{"formula": "atomic N adsorbed on TiN(111), with a full layer of NH in the places of the next N", "case": "coverage 1.08 per nm²", "xc": "r2SCAN+rVV10", "remark": "an idealized termination; a bond of the surface opens", "length of the shortest adsorbate-to-surface N-Ti bond [Å]": 1.99, "d(N_ads–N_surf), shortest [Å]": 1.36}